Calculated properties

Within transition-state theory on r2SCAN+rVV10, the reaction N-H* + ZrCp(NMe2)3 → N-Zr(C5H5)(NMe2)2* + HNMe2 (ZrCp(NMe2)3 = (cyclopentadienyl)tris(dimethylamido)zirconium) on amorphous Si3N4 with 4.3×10¹⁴ cm⁻² NH2 and 4.3×10¹⁴ cm⁻² NH (1.16 nm² periodic slab, gas held at 10 Pa) (remark: this method missed its lab check on sticking probabilities; its edge-sharing tetrahedra may be unusually reactive; one patch of a glass that a learned potential made; the slab has a lower form) is found to have an Arrhenius parameter E_a for the rate constant from the adsorbed state at 250 °C of 0.41 eV, a log10 of the pre-exponential factor for the reaction from the adsorbed state in s⁻¹ at 250 °C of 10.9, a log k (base 10, k in s⁻¹) for the surface reaction from the adsorbed state at 250 °C of 6.9, a log10 of the reverse rate constant in s⁻¹ at 250 °C of 10.0 and a log10 of the reaction probability per surface collision at 250 °C of -2.6.